near-interface oxygen vacancy in a-Al2O3/a-InGaZn4O7, 0.4 Å into the amorphous Al2O3 from interface 2 by HISS (remark: one site in one model; a metastable level in HSE06; the same calculation in HSE06 missed its lab check) -> Et − Ev (+1/0), a-InGaZn4O7 2.75 eV
near-interface oxygen vacancy in a-HfO2/a-InGaZn4O7, 2.7 Å into the amorphous InGaZn4O7 from interface 1 by HSE06 (remark: one site in one model; a metastable level; the glass itself may hold the carrier; this method missed its lab check) -> Et − Ev (+1/0), a-InGaZn4O7 2.18 eV